Calculated properties

Within r2SCAN+rVV10, Zn/W co-substituted Hf0.5Zr0.5O2 (monoclinic, P21/c) with cation fractions of 6.25% and 6.25%, respectively (stress-free, one quasi-random Hf14Zr14Zn2W2O64 cell) (remark: not checked against measurements) is found to have a ΔE relative to the polar Pca2_1 phase of -33.0 meV per formula unit.
The (B_{Si}–Li_{i}) defect complex in low quartz (SiO2) (in its lowest form at each charge) was studied in DFT-HSE06 (remark: the supercell may bias an open shell's anisotropy; not checked against measurements), where its dE_f/dε_∥ ((001) biaxial strain, tension positive, charge state +1, EF = E_VBM) equals -18 meV/%, its dE_f/dε for uniaxial stress ∥ [100] (ε > 0 in tension, q = +1, EF = E_VBM, min. over orientations) equals -47 meV/% and its max. dE_f/dε over orientations (uniaxial stress ∥ [100], tensile ε > 0, q = +1, EF = E_VBM) equals 22 meV/%.
Within HSE06 on r2SCAN+rVV10 geometries, AlGaSe2Te in a single α-In2Se3-type layer with bottom-up stacking Se, Al, Te, Ga, Se (the polar form is the one with its fourfold metal below, in the reversed form with its fourfold metal above, on the polar form's lattice) (remark: not checked against measurements; the polar form is unstable) is found to have a relative energy with respect to the polar structure of -397.00 meV per 5-atom cell and an electrostatic potential offset of the upper vacuum from the lower vacuum of 1.466 V.
A pair of Al atoms, each substituting for Si, in NiSi (space group Pnma) (MnP type structure, 96-site supercell, 3.28 Å apart, on lattice sites 3.33 Å apart, sharing 2 host neighbours) was studied in RPBE on rescaled r2SCAN geometries (remark: not checked against measurements), where its pair binding energy (positive when binding is favorable) equals -0.010 eV.
Within DFT-HSE06, a Sn_{Zn} center in cubic ZnS (in its lowest form at each charge) (remark: not checked against measurements) is found to have a hydrostatic strain-induced shift in formation energy for charge state q = 0 at ΔV/V = -1.5% of 158 meV, a hydrostatic strain-induced shift in formation energy for charge state q = 0 at ΔV/V = +1.5% of -154 meV, a formation energy at -2% (001) biaxial strain relative to the unstrained crystal, q = 0 of 162 meV, a formation energy at +2% (001) biaxial strain relative to the unstrained crystal, q = 0 of -180 meV, a change in defect formation energy at -1% strain under uniaxial stress along [110], charge state 0 of 32 meV and a change in defect formation energy at +1% strain under uniaxial stress along [110], charge state 0 of -56 meV.
The reaction Se-Se + H2 → Se-H + H-Se of one molecule with one Se-Se bond in a-As2Se3 (at one 2.37 Å bond picked as typical, with the attacked Se bonded to 1 Se and 1 As, and the leaving Se to 1 Se and 1 As at an angle of 101° to the bond) was studied in r2SCAN+rVV10 (remark: barely checked against measurements; a learned potential made the glass; other bonds change too; probably about 0.2 eV too low, to judge by coupled cluster on molecules), where its E(TS) − E(free molecule) − E(empty glass) equals 1.85 eV and its transition-state energy above the molecule's lowest state beside the bond equals 1.78 eV.
The reaction 1/2 I2(g) → I(surface) on initially unpassivated InP(110) with iodine adsorbed to an areal density of 10.9 atoms/nm² (1.47 nm² cell) was studied in r2SCAN+rVV10 (remark: this method missed its lab check on metals; a rebuilt layer, which a real surface needn't reach), where its mean energy change of the reaction on going from zero to this coverage equals -1.05 eV and its average reaction energy from 8.2 per nm² to this coverage equals -0.52 eV.
One impact of a neutral 50 eV Ar atom on monolayer MoS2 (incident at 55° from the normal, on a line that passes 1.18 Å from S at the top and 1.53 Å from S at the top, slab at 0 K, depths below the host's highest atom, negative above it) was studied in r2SCAN molecular dynamics (remark: one trajectory, not a mean), where its projectile dNN (t = 26.5 fs) equals 1.63 Å, its projectile dNN (t = 27.5 fs) equals 1.62 Å, its projectile dNN (t = 41.7 fs) equals 1.87 Å, its projectile dNN (t = 58.2 fs) equals 2.27 Å, its projectile dNN (t = 80 fs) equals 3.10 Å and its projectile dNN (t = 96 fs) equals 4.05 Å.
Within r2SCAN ΔSCF on r2SCAN+rVV10 geometries, a surface Ti atom (bonded to 5 N, and to I of the adsorbate; level with the adsorbate-free surface's top heavy atom; one of 4 alike) beside intact adsorbed SiI4 on bare (100) face of TiN (coverage 0.86 per nm²) (remark: its lab check passed, but had no case like this; partly dissociated, with a bond stretched by over 18%; at best metastable, as a reacted form is lower) is found to have a Ti 2p3/2 CLS relative to the substrate component of 0.34 eV, a Ti 2p3/2 XPS shift due to initial-state effects, measured from the substrate's own peak of 0.43 eV and a relaxation contribution to the Ti 2p3/2 chemical shift with respect to the substrate peak of -0.09 eV.
A surface O atom (bonded to H and 3 In; 0.7 Å below the adsorbate-free surface's top heavy atom) beside reacted HCl (split into Cl (on In) and H (on O)) on fluorinated bixbyite In2O3(111) at a bridging F coverage of 3.4 nm⁻² (coverage 0.56 per nm²) was studied in r2SCAN+rVV10 (remark: other products may be lower), where its O-H bond distance equals 0.97 Å, its shortest O–In bond length equals 2.28 Å and its longest O–In bond length equals 2.30 Å.
An O atom (bonded to 2 In and 1 Zn; to 2 In and 2 Zn without the defect; 2.84 Å from the defect) at an O vacancy holding one H (charge -1; as H on metal; the missing O was bonded to 3 Zn; nearest metals Zn at 1.7 Å, Zn at 1.7 Å, Zn at 2.8 Å, Zn at 3.1 Å and In at 3.1 Å) in non-crystalline In-Zn oxide of metal composition In:Zn = 1:2 was studied in DFT-r2SCAN (remark: such values missed their lab check; a learned potential made the glass; it may ionize in a larger cell; metals trap two of the electrons, and in HSE06 such forms are almost never as stable as charge +1; includes a lasting rearrangement of the glass), where its oxygen-17 quadrupolar coupling C_Q equals 3.61 MHz and its quadrupole asymmetry parameter η equals 0.25.
Within DFT-r2SCAN, N_C at the Si-core 90° Shockley partial in the basal plane of SiC (space group P63mc) (4H polytype, Burgers vector 1/3⟨1-100⟩, line along ⟨11-20⟩, glide plane (0001), core structure: glide set, with the single-period reconstruction, one defect per 12.3 Å of line) (remark: not checked against measurements) is found to have a core-site defect level (+1/0) above bulk Ev of 1.62 eV.
Pd in place of one Si atom 0.4 Å below the Sc-terminated ScSi(010) surface (axes c < a < b) was studied in BEEF-vdW on rescaled rev-vdW-DF2 geometries (remark: the same calculation in rev-vdW-DF2 missed its lab check on pure metals; reference state: run without spin, though it may be magnetic), where its E_seg (vs. equivalent site 5.4 Å deep, negative when this site is preferred) equals -0.25 eV.
The reaction Ti-O + NH3 → Ti-NH2 + H-O of one molecule with one Ti-O bond in amorphous TiSi2O6 (at one 1.82 Å bond picked for a low transition state, with the attacked Ti bonded to 6 O, and the leaving O to 1 Si and 1 Ti at an angle of 140° to the bond) was studied in r2SCAN+rVV10 (remark: a learned potential made the glass; other bonds change too), where its ZPVE contribution to the reactant-complex energy (w.r.t. the infinitely separated molecule and glass) equals 0.15 eV.
Within DFT-HSE06, the (Te_{As}–V_{Ga}) defect complex in GaAs (charge -1, spin 1/2, about Cs symmetry, nucleus: As with 4 Ga at 2.45 to 2.47 Å, 4.05 Å from the atom with the most spin) (remark: sensitive to the k-mesh; the isotropic part lacks core polarization; in a test radical the isotropic part was over 25% off the all-electron value) is found to have a ⁷⁵As isotropic hyperfine coupling constant a_iso of 18.3 MHz and a ⁷⁵As anisotropic HFCC (A∥ − A_iso)/2 of 15.3 MHz.
Within DD-r2SCAN, Ti on Ga's site next to a vacancy of O in beta-Ga2O3 (space group C2/m) (on the Ga site with 6 O neighbours at a mean 2.00 Å and the O site with 3 Ga neighbours at a mean 1.87 Å, net spin 0 μB at charge +1 and 1 μB at charge 0) (remark: the pair isn't bound at some charges; the host also self-traps holes; such values missed their lab check) is found to have a classical (Franck-Condon) emission energy for radiative hole capture at charge 0 of 2.66 eV and a vertical valence-band-to-defect transition energy, initial charge +1 of 5.03 eV.
An In atom (bonded to 6 O at 2.11 to 2.28 Å) in non-crystalline In-Ga oxide of metal composition In:Ga = 2:1 (defect-free, quenched sample 7) was studied in HSE06 on r2SCAN geometries (remark: such values missed their lab check, which had only other elements; a learned potential made the glass; the sign means little, as η is near 1), where its ¹¹⁵In nuclear quadrupole coupling constant (C_Q) equals -148 MHz.
Within r2SCAN+rVV10, a surface O atom (bonded to H and 2 Al, and to Hf of the adsorbate; donating an H bond to O; 1.2 Å below the adsorbate-free surface's top heavy atom) beside intact adsorbed Hf(NEtMe)4 on amorphous Al2O3 with a surface OH density of 7.2 nm⁻² (coverage 0.45 per nm²) (remark: one small patch, and a learned potential made the glass; the surface is metastable, as it has a lower form; at best metastable, as a reacted form is lower) is found to have an O-H bond distance of 1.00 Å, a shortest O–Al bond length of 1.91 Å, a longest O–Al bond length of 1.96 Å, a distance from surface O to the bonded Hf atom of the adsorbate of 2.57 Å and a H···acceptor distance of the hydrogen bond donated to O of 1.67 Å.
Within optB88-vdW//rev-vdW-DF2, the reaction MoCl4* → MoCl3* + Cl* on Si-terminated tetragonal MoSi2(112) precovered with 8.1 Cl per nm² (1.24 nm² cell) (remark: the same calculation in rev-vdW-DF2 missed its lab check on clean surfaces' barriers; the surface itself rearranges; the layer has a lower arrangement that the search missed; may include a further rebuilding of the surface; no saddle, and the path may rise further) is found to have a top of the proposed energy profile, referenced to the adsorbed reactant of 1.97 eV.
The (Mg_{Si}–Si_{N}) defect complex in beta-Si3N4 (space group P63/m) (charge -1, C1 symmetry, local vibrational mode: the 3rd highest of 6, mostly of atoms other than the defect's Mg) was studied in DFT-r2SCAN (remark: the structure may be metastable in r2SCAN; may lie within the host's longitudinal optical band), where its ν_harm equals 1182 cm^-1 and its harmonic LVM frequency for ¹⁵N instead of ¹⁴N at one nitrogen located 1.92 Å from the defect magnesium equals 1156 cm^-1.
Within r2SCAN molecular dynamics, one impact of a neutral 25 eV Ar atom on initially bare W(110), after adding 14.2 F per nm² (incident along the normal, aimed at a point 0.1 Å from the middle of the widest gap between the top atoms, on a line that passes 1.92 Å from F 1.6 Å above the top and 1.74 Å from F 1.2 Å above the top, slab at 0 K, depths below the host's highest atom, negative above it) (remark: one trajectory, not a mean) is found to have an E_kin,slab(t = 1.2 fs) of 0.00 eV, an E_kin,slab(t = 7.1 fs) of 0.00 eV, an E_kin,slab(t = 13 fs) of 0.02 eV, an E_kin,slab(t = 19 fs) of 0.32 eV, an E_kin,slab(t = 26.8 fs) of 2.60 eV and an E_kin,slab(t = 32.8 fs) of 5.23 eV.
the Ti monomer at an A step (square microfacet) on Mg(0001) was studied in transition-state theory on RPBE with r2SCAN+rVV10's prefactor (remark: the same calculation in r2SCAN+rVV10 missed its lab check on barriers; the adatom is metastable, as it's lower once it enters or rearranges the surface), where its ledge-diffusion hop rate per path along the step bottom at 25 °C equals 1.7e+07 s⁻¹, its ledge-diffusion hop rate per path along the step bottom at 100 °C equals 1.9e+08 s⁻¹, its ledge-diffusion hop rate per path along the step bottom at 250 °C equals 3.1e+09 s⁻¹ and its ledge-diffusion hop rate per path along the step bottom at 400 °C equals 1.4e+10 s⁻¹.
Within PBEsol ΔSCF on HSE06 geometries, an Al atom (bonded to 3 N at 1.80 to 2.06 Å and 1 Si at 2.55 Å; 2.7 Å from the defect's centre; 0.6 Å into the Al0.25Ga0.75N from the interface at the N face (000-1) of Al0.25Ga0.75N) at an N vacancy (charge -1; 3.3 Å into the Al0.25Ga0.75N from the interface at the N face (000-1) of Al0.25Ga0.75N) in a stack of Si3N4 on the polar faces of Al0.25Ga0.75N (remark: atoms' shifts narrowly missed their lab check; one small model of the interface; the frozen core made Al's shifts 12% off in test molecules) is found to have an Al 2p core-level shift relative to the mean binding energy inside defect-free Al0.25Ga0.75N of -0.91 eV, an initial-state contribution to the Al 2p core-level shift relative to the mean line position inside defect-free Al0.25Ga0.75N of -0.69 eV and a contribution of final-state effects to the aluminum 2p XPS peak shift from the mean position inside the Al0.25Ga0.75N without the defect of -0.22 eV.
The (Sc_{Al}–Si_{Al}) defect complex in AlN (charge +1) was studied in DFT-r2SCAN (remark: such values missed their lab check), where its N 1s XPS binding energy shift from the pristine host (initial-state approximation, one atom 1.1 Å away from the defect center) equals 0.91 eV, its N 1s XPS binding energy shift from the pristine host (initial-state approximation, one atom 2.3 Å away from the defect center) equals 1.30 eV, its N 1s XPS binding energy shift from the pristine host (initial-state approximation, one atom 2.4 Å away from the defect center) equals 1.22 eV, its initial-state N 1s BE shift vs. pristine bulk (one atom at 2.6 Å from the defect center, lower-valued of 2 distinct environments there) equals 0.21 eV, its N 1s BE shift vs. defect-free bulk in the initial-state approximation (single atom 2.6 Å from the defect centre, higher-valued of 2 environments at this distance) equals 0.35 eV and its N 1s XPS binding energy shift from the pristine host (initial-state approximation, one atom 3.2 Å away from the defect center) equals 1.14 eV.
An In atom (bonded to 6 O; 3.82 Å from the defect) at interstitial H (charge -1; as a hydroxyl; nearest metals Ga at 2.2 Å, Zn at 2.3 Å, In at 2.4 Å, In at 3.0 Å and In at 3.0 Å) in amorphous In-Ga-Zn oxide (In:Ga:Zn = 2:1:1) was studied in LAK on r2SCAN geometries (remark: such values missed their lab check, which had only other elements; a learned potential made the glass; it may ionize in a larger cell; metals trap two of the electrons, and in HSE06 such forms are almost never as stable as charge +1), where its ¹¹⁵In nuclear quadrupole coupling constant (C_Q) equals -133 MHz.
An In atom (bonded to 6 O at 2.13 to 2.30 Å) in non-crystalline In-Zn oxide of metal composition In:Zn = 5:1 (defect-free, quenched sample 5) was studied in HSE06 on r2SCAN geometries (remark: such values missed their lab check, which had only other elements; a learned potential made the glass), where its ¹¹⁵In nuclear quadrupole coupling constant (C_Q) equals 152 MHz.
Within DFT-r2SCAN, the (Al_{Mg}–H_{i}) defect complex in MgO (charge 0, Cs symmetry, atom: the defect's H, with 4 Mg and 4 O as neighbours) is found to have an on-site force constant along the stiffest axis (all other atoms fixed) of 12.4 eV/Å², a second-largest eigenvalue of the single-atom Hessian (all other atoms frozen) of 10.9 eV/Å², a lowest eigenvalue of the single-atom Hessian (all other atoms frozen) of 7.94 eV/Å² and a ΔZPE (H − D, harmonic approximation) of 89 meV.
the H-decorated V_N near the interface between SiO2 and the polar GaN surfaces (5.9 Å into the GaN from interface 2, the N face, (000-1), of GaN against SiO2) was studied in HISS (remark: one site in one model; shallow levels aren't counted; the passivant doesn't stay bonded at the defect; its depth differs with its charge), where its lowest-energy charge state with the Fermi level at the GaN valence band edge equals 4 e and its equilibrium charge state with EF at the conduction band edge of GaN equals 0.00 e.
Within DFT-PBEsol, Ta diffusion along the Σ5 (310)[001] symmetric tilt grain boundary in fcc Rh (remark: the same calculation in r2SCAN missed its lab check) is found to have a migration energy of the Ta–vacancy pair on Rh sites along [001] of 1.23 eV, a migration energy of the Ta–vacancy pair on Rh sites along [1-30] of 1.37 eV, a migration energy of the Ta interstitial or interstitialcy along [001] of 0.72 eV and a migration energy of the Ta interstitial or interstitialcy along [1-30] of 0.90 eV.
The reaction Si-O + NH3 → Si-NH2 + H-O of one molecule with one Si-O bond in amorphous La2Si2O7 (at one 1.61 Å bond picked as typical, with the attacked Si bonded to 4 O, and the leaving O to 1 Si and 2 La at angles of 95° and 139° to the bond, with the molecule beside it, before it reacts) was studied in r2SCAN+rVV10 (remark: a learned potential made the glass; other bonds change too), where its distance between the attacked Si and the leaving O equals 1.61 Å, its Si–N distance (attacked atom to the molecule's N) equals 3.04 Å, its separation of the migrating hydrogen from the molecule-derived nitrogen equals 1.02 Å and its distance between the leaving O and the transferred H equals 2.83 Å.
gaseous MoO2(NH2)2 (name: diamidodioxomolybdenum) was studied in binary-encounter-Bethe (BEB) theory on G0W0 levels//ωB97X-D3(BJ) (remark: not checked against measurements), where its Maxwellian electron-impact ionization rate coefficient at Te = 2 eV equals 2.6e-16 m³/s, its Maxwellian electron-impact ionization rate coefficient at Te = 3 eV equals 2.3e-15 m³/s, its Maxwellian electron-impact ionization rate coefficient at Te = 5 eV equals 1.6e-14 m³/s and its Maxwellian electron-impact ionization rate coefficient at Te = 10 eV equals 8.5e-14 m³/s.
The etch step (*Ge)(*Si)(*SiF)GeF + F2(g) → (*Ge)(*SiF)GeF2 + *SiF (F2 breaking the Ge-Si back bond) on (2×1)-reconstructed Si0.5Ge0.5(100) surface with each dimer atom terminated by one fluorine atom (at the Ge that starts bonded to F at 1.75, Si at 2.40, Si at 2.47 and Ge at 2.44 Å, whose 2.40 Å bond breaks, 1.22 nm² cell) was studied in HSE06-D3(BJ)//r2SCAN+rVV10 (remark: not checked against measurements; one random arrangement of the alloy), where its relative energy of the product (separated reactants = 0) equals -6.12 eV.